| compound | symmetry | system | theory | result |
|---|---|---|---|---|
| scheelite-type BaMoO4 | I41/a | interstitial Br | r²SCAN, against HSE06's band edges | acceptor level position above Ev 2.37 eV; distance of the deepest charge transition level from the closer band edge 2.37 eV |
| orthorhombic BiGaO3 | Pcca, No. 54 | (001) surface | r²SCAN+rVV10 | semilocal ionisation potential IP = E_vac − EV 6.60 eV; depth of the conduction band minimum below the vacuum level in semilocal DFT 4.26 eV |
| monoclinic ScAl7N8 | Cm, No. 8 | - | HSE06 hybrid DFT | calculated electronic band gap 5.3 eV |
| cubic Sc2Ti2O7 | Fd-3m, No. 227 | - | r²SCAN+D4 | calculated electronic band gap 2.8 eV |